Calculated properties

Formula; Symmetry; System; Theory; Surface energy per unit area [J/m^2]
rhombohedral SnGe₇Te₈; No. 160; (112̄0)-oriented surface; r²SCAN+rVV10; 0.46
rhombohedral HgNaF₃; No. 161; (112̄6)-oriented surface; r²SCAN+rVV10; 0.58
orthorhombic In₅Au₃Ca₂; No. 36; (011)-oriented surface; r²SCAN+rVV10; 1.01
orthorhombic CrScC₂; No. 59; (021)-oriented surface; DFT-r2SCAN; 2.20